[CCSD(T)//ωB97X-D3(BJ)] electron-induced dipolar dissociation of gaseous HfFCl2 into F⁻ and HfCl2⁺ (remark: not checked against measurements): thermochemical threshold energy at 0 K = 11.01 eV
[DFT-PBEsol] perovskite CaTiO3 with 2 La for Ca and 1 Ca vacancy in 8 formula units, lowest arrangement found, stress-free, space group Pmm2, pseudocubic axes a ≤ b ≤ c (remark: not checked against measurements; the perovskite cell's tilts and polarity may come from its cation order): mean bond angle at the anions that join octahedra = 155.5 degrees
[DFT-PBEsol] rutile TiO2, (101) film strained 25% of the way to the lattice of MoO2, space group P1, the ideal rutile cell's axes, single domain at 0 K and fixed strain (remark: the same calculation in r2SCAN+rVV10 missed its lab check; its symmetry isn't settled; undoped rutile TiO2 comes out much too soft): mean static permittivity = 352, static permittivity normal to the film = 445, static permittivity along a = 195, static permittivity along b = 216, static permittivity along c = 650
[CCSD(T)//ωB97X-D3(BJ)] gas-phase EI fragmentation ScI2 + e⁻ → [ScI]⁺ + I + 2e⁻ (remark: not checked against measurements): thermochemical threshold energy at 0 K = 10.09 eV
[CCSD(T)//ωB97X-D3(BJ)] gas-phase ion-pair formation e⁻ + [InH3]2 → InH3⁺ (as loosely held pieces) + InH3⁻ + e⁻ (remark: not checked against measurements): thermochemical threshold energy at 0 K = 10.01 eV
[r2SCAN ΔSCF on r2SCAN+rVV10 geometries] bare, unpassivated (100) TiN, surface Ti atom (bonded to 5 N, and to Sn of the adsorbate; 0.1 Å below the adsorbate-free surface's top heavy atom) beside reacted Sn(NMe2)4 (split into C6H18N3Sn (on Ti) and C2H6N (on Ti)), adsorption density 0.86 nm⁻² (remark: its lab check passed, but had no case like this; its calibration, in a metal, may not carry over; other products may be lower): core-level Ti 2p3/2 binding energy (from the Fermi level, calibrated to one measured line) = 454.70 eV
[DFT-PBEsol] single molybdenum adatom supported on monolayer SnS2 in the 1T phase (remark: the same calculation in r2SCAN+rVV10 missed its lab check on metal adatoms; functionals disagree on its spin): adsorption energy from the free atom (negative if bound) = -5.820 eV
[r2SCAN+rVV10 on rescaled r2SCAN geometries] TaN (P-62m), interstitial O, under 1 bar of O2, if no compound forms (remark: not checked against measurements; beyond the dilute limit, so only a formal value): log10 of the solubility in O atoms per host atom (100 °C) = 27.7, log10 of the solubility in O atoms per host atom (400 °C) = 13.0, log10 of the solubility in O atoms per host atom (800 °C) = 6.2
[PBEsol on HSE06 geometries] SiO2/4H-SiC(11-20) stack, C dangling bond (backed by three Si) with added F (charge 0; 0.2 Å into the 4H-SiC from the interface; nearest its centre are C at 0.7 Å, F at 0.7 Å and Si at 2.1 Å) in a stack (remark: atoms' shifts narrowly missed their lab check; one small model of the interface): initial-state Si 2p binding-energy shift caused by the defect (one atom 3.3 Å from the defect's centre) = -0.05 eV, initial-state Si 2p binding-energy shift caused by the defect (one atom 3.4 Å from the defect's centre) = -0.07 eV, initial-state C 1s binding-energy shift caused by the defect (mean over 2 atoms 3.6 Å from the defect's centre, the lower in value of 2 sorts there) = 0.01 eV, initial-state C 1s binding-energy shift caused by the defect (one atom 3.6 Å from the defect's centre, the higher in value of 2 sorts there) = 0.10 eV
[r2SCAN+rVV10] SiO2 (amorphous, surface OH: 4.1 nm⁻²), band of the bend of OH bonded to Si (mixed with the Si-O stretch of OH bonded to Si; motion of the slab's own bonds; one mode per cell) at the reacting site after the step O-H* + SiCl4 → O-SiCl3* + HCl, 1.5 nm² surface cell (remark: one small patch, and a learned potential made the glass; the product may have lower forms; less sure, as it couples to atoms that were held): share of the named motion in the band = 42 %
[DFT-r2SCAN] tetragonal P42/nmc ZrO2 with Cr substituting 12.5% of the cation sites and charge-compensating vacancies on 3.12% of the O sites, σ = 0, single SQS configuration, Zr28Cr4O62 (remark: not checked against measurements; the tetragonal cell is distorted, and is tetragonal only on average): mean optical permittivity = 5.15
[ωB97M-V/C-PCM//B3LYP-D4] the aqueous cleavage of the Ti-O bond of Ti(OH)3-OTi(OH)3 (a cluster model of TiO2) by HF with H3O⁺, 3 further explicit waters, etchant at 1 mol/L, its parts already together, a path on which the metal first binds the new group (remark: this method missed its lab check; the metal has fewer neighbors than in many solids, so may react far more easily than its film; the metal may hold too few waters; ωB97M-V's barriers on metals are below measured ones; forms with a further bridge, which can be much lower, were left out): Gibbs energy barrier at 25 °C (largest rise from the reactants or any minimum reached first) = 56.9 kJ/mol, log10 of the Eyring rate per bond in s⁻¹ (25 °C, 1 mol/L of preassociated etchant) = 2.8
[HSE06 on r2SCAN geometries] amorphous In-Ga-Zn-O (In:Ga:Zn = 4:1:1), O atom (bonded to 4 In; 3.58 Å from the defect) at an O vacancy holding one H (charge -1; as H on metal; the missing O was bonded to 2 In, 1 Ga and 1 Zn; nearest metals Zn at 1.8 Å, In at 1.8 Å, Zn at 2.5 Å, In at 2.7 Å and In at 3.5 Å) (remark: such values missed their lab check; a learned potential made the glass; it may ionize in a larger cell; metals trap two of the electrons, and in HSE06 such forms are almost never as stable as charge +1): quadrupole coupling C_Q of ¹⁷O = 2.47 MHz
[LAK on r2SCAN+rVV10 geometries] 2H-WSe2 (P63/mmc) with As on 6.25% of the Se sites (2.0×10²¹ cm⁻³), bulk layered crystal, periodic array of neutral dopants, at the undoped r2SCAN+rVV10 lattice, no spin-orbit coupling (remark: the same calculation in HSE06 missed its lab check): optical effective mass along c (undoped host with as many holes in rigid bands) = 1.44 m_e, optical effective mass perpendicular to c (undoped host with as many holes in rigid bands) = 0.738 m_e
[r2SCAN+rVV10] AlN(0001) 2×2 (N adatoms, H-covered), reaction GaH(g) → GaH* (adsorption of a growth species), 1.00 nm² supercell (remark: not checked against measurements; a bond of the slab itself opens): adsorption energy (negative if bound) = -2.05 eV
[PBEsol ΔSCF on r2SCAN+rVV10 geometries] rutile TiO2(110) fluorinated to 5.2 bridging and 5.2 terminal F atoms nm⁻² (remark: its lab check passed, but had no case like this; one of several forms of this termination; the surface is metastable, as it has a lower form): core-level O 1s binding energy (interior line, about 5 Å deep, from the vacuum level, calibrated to one measured line) = 537.04 eV